First-principles data

Crystal; Symmetry; Case; Theory; Remark; Classical e⁻ capture barrier (CCD curve crossing, q_initial = -1) [eV]; non-radiative electron-capture barrier by Marcus theory, starting from charge state -1 [eV]
monoclinic hafnia; P21/c; gold dopant on a hafnium site (Au(Hf)), net spin moment: 0 μB for charge -1, 1 μB for charge -2; r2SCAN; such barriers missed their lab check, and real ones can be far lower; 0.10; 0.10